Calculated properties

Ni2C [Pnnm]
functional: PBEsol+SOC
calculated bandgap: 0.00 eV

BeZn2STeSe [C2]
functional: HSE06
calculated bandgap: 2.63 eV

beta-selenium(IV) oxide [Pmc21], +1.6% biaxial strain in the (001) plane, other dimensions held
functional: MN12-L
calculated bandgap: 4.36 eV

Mg3CdHg2Se6 [C2/m]
functional: DSH
calculated bandgap: 2.15 eV

Sc2Se2Te [Immm]
functional: PBEsol
calculated bandgap: 0.37 eV

Cr2PdNi3P3 [Amm2]
functional: PBEsol+SOC
calculated bandgap: 0.00 eV

Ba4PbO5 [I4]
functional: evGW0@r2SCAN
calculated bandgap: 3.54 eV

InTeS [Cmcm], at 4.5 GPa
functional: HSE06
calculated bandgap: 0.00 eV